First-principles data

r2SCAN gives orthorhombic K2TeS2 (space group #44) a density of 3.03 g/cm^3, an energy above the convex hull of competing phases of 31 meV/atom and a cohesive energy per atom of 2.92 eV per atom.